tetragonal SrLiO (P4/nmm), (111) slab by DFT-r2SCAN → surface formation energy 0.56 J m⁻²
monoclinic ZnCu5Ge6O18 (P2/m) by DFT-r2SCAN → calculated band gap 1.66 eV